Q: What does r2SCAN give for an O atom (bonded to 1 In and 3 Zn; 2.77 Å from the defect) at interstitial H (charge -1; as H on metal; nearest metals Zn at 1.7 Å, Zn at 1.7 Å, Zn at 2.6 Å, Zn at 2.7 Å and Zn at 2.9 Å) in amorphous ternary oxide containing indium and zinc in a mole ratio of 1 to 2 (remark: such values missed their lab check; a learned potential made the glass; usually not the lowest form at this charge; includes a lasting rearrangement of the glass)?
A: The ¹⁷O QCC (C_Q) is 2.55 MHz and the asymmetry parameter of the nuclear quadrupole interaction is 0.57.

Q: What does r2SCAN give for an O atom (bonded to 1 Ga and 2 Zn; 3.09 Å from the defect) at an O vacancy holding one H (charge -1; as H on metal; the missing O was bonded to 3 In and 1 Ga; nearest metals In at 2.2 Å, In at 2.6 Å, Ga at 2.7 Å, In at 2.8 Å and In at 3.3 Å) in amorphous In-Ga-Zn oxide (In:Ga:Zn = 5:1:6) (remark: such values missed their lab check; a learned potential made the glass; it may ionize in a larger cell; metals trap two of the electrons, and in HSE06 such forms are almost never as stable as charge +1)?
A: The ¹⁷O QCC (C_Q) is 5.90 MHz and the asymmetry parameter of the nuclear quadrupole interaction is 0.14.

Q: What does HSE06 on r2SCAN geometries give for an O atom (bonded to 3 Ga; 3.98 Å from the defect) at interstitial H (charge -1; as H on metal; nearest metals Ga at 1.5 Å, Ga at 1.7 Å, Ga at 2.9 Å, In at 3.0 Å and In at 3.3 Å) in amorphous ternary oxide containing indium and gallium in a mole ratio of 1 to 1 (remark: such values missed their lab check; a learned potential made the glass; usually not the lowest form at this charge)?
A: The ¹⁷O QCC (C_Q) is 4.77 MHz.

Q: What does LAK on r2SCAN geometries give for an O atom (bonded to 1 Ga and 3 Zn; 2.55 Å from the defect) (the lower in coupling of 2 such) at an O vacancy with one H 2.4 Å away (charge -1; as H on metal; the missing O was bonded to 4 Zn; the metals nearest to the vacant site are Zn at 1.6 Å, Zn at 1.6 Å, Zn at 1.8 Å, Zn at 2.3 Å and Zn at 3.2 Å) in amorphous ternary oxide containing gallium and zinc in a mole ratio of 1 to 5 (remark: such values missed their lab check; a learned potential made the glass; the structure isn't a minimum in HSE06; it may ionize in a larger cell; metals trap two of the electrons, and in HSE06 such forms are almost never as stable as charge +1)?
A: The ¹⁷O QCC (C_Q) is 2.44 MHz.

Q: What does LAK on r2SCAN geometries give for an O atom (bonded to 1 In and 2 Ga; 3.00 Å from the defect) at interstitial H (charge -1; as a hydroxyl; nearest metals Ga at 2.4 Å, In at 2.5 Å, In at 2.8 Å, In at 3.0 Å and In at 3.6 Å) in amorphous In-Ga-Zn oxide (In:Ga:Zn = 3:2:1) (remark: such values missed their lab check; a learned potential made the glass; it may ionize in a larger cell; metals trap two of the electrons, and in HSE06 such forms are almost never as stable as charge +1; the sign means little, as η is near 1)?
A: The ¹⁷O QCC (C_Q) is 3.91 MHz.

Q: What does HSE06 on r2SCAN geometries give for an O atom (bonded to 4 Zn at 1.91 to 2.03 Å) in amorphous ternary oxide containing gallium and zinc in a mole ratio of 1 to 1 (defect-free, quenched sample 4) (remark: such values missed their lab check; a learned potential made the glass; the sign means little, as η is near 1)?
A: The ¹⁷O QCC (C_Q) is -2.52 MHz.

Q: What does HSE06 on r2SCAN geometries give for an O atom (bonded to 2 In and 1 Ga; 3.61 Å from the defect) at interstitial H (charge -1; as H on metal; nearest metals In at 1.9 Å, In at 2.0 Å, In at 2.3 Å, Ga at 3.2 Å and In at 3.3 Å) in amorphous In-Ga oxide (In:Ga = 2:1) (remark: such values missed their lab check; a learned potential made the glass; usually not the lowest form at this charge)?
A: The ¹⁷O QCC (C_Q) is 5.54 MHz.

Task: estimate the HSE06 on r2SCAN geometries result for an O atom (bonded to 4 In; 3.56 Å from the defect) at an O vacancy holding one H (charge -1; as H on metal; the missing O was bonded to 1 In and 2 Ga; nearest metals Ga at 1.9 Å, Ga at 2.0 Å, In at 2.3 Å, In at 3.0 Å and Zn at 3.5 Å) in amorphous In-Ga-Zn oxide (In:Ga:Zn = 2:1:1) (remark: such values missed their lab check; a learned potential made the glass; it may ionize in a larger cell; metals trap two of the electrons, and in HSE06 such forms are almost never as stable as charge +1).
Answer: ¹⁷O QCC (C_Q) 1.52 MHz